Calculated properties

Within HISS, a Ge dangling bond (backed by three Ge) near the interface of GeO2 on Ge(001) (0.8 Å into the Ge from interface 1) (remark: one site in one model; shallow levels aren't counted) is found to have a thermodynamically stable charge state with the Fermi level at the Ge valence band maximum of 0.00 e and a defect charge state with the Fermi level at the Ge conduction band edge of -1 e.